Computed values

trigonal In2GaN3 (P31m); HLE17 (remark: doubtful); imaginary part of the refractive index at 193 nm 1.004
trigonal LiRhSe2 (P-3m1), Rh_i^×, supercell of 36 atoms; MGGAC (remark: doubtful); imaginary part of the refractive index at 193 nm 1.275
monoclinic Ca2RuIrO6 (C2/m); r2SCAN meta-GGA (remark: doubtful: two programs disagree under PBEsol); imaginary part of the refractive index at 193 nm 1.494
tetragonal In2CrO6 (I-42m); r2SCAN meta-GGA (remark: doubtful: two programs disagree under PBEsol); imaginary part of the refractive index at 193 nm 0.920
pyrochlore Sc2Si2O7; r2SCAN meta-GGA (remark: doubtful: two programs disagree under PBEsol); imaginary part of the refractive index at 193 nm 0.998
CsRbI2Cl12 (R-3m); DFT (PBEsol); imaginary part of the refractive index at 193 nm 0.001; mean long-wavelength refractive index 2.077
trigonal Be8SeO7 (P3m1); DFT (PBEsol); imaginary part of the refractive index at 193 nm 0.588; mean long-wavelength refractive index 1.940; double refraction (ne − no) 0.054
Sc2VAsO8 (I-4m2); HSE06 hybrid DFT (remark: doubtful: two programs disagree under PBEsol); imaginary part of the refractive index at 193 nm 0.516